Simulation summary

Ce2TeH4 [#166] was studied in HSE06 (remark: doubtful: the reference from which the result counts may be unsound), where its enthalpy of formation equals -1.16 eV atom⁻¹.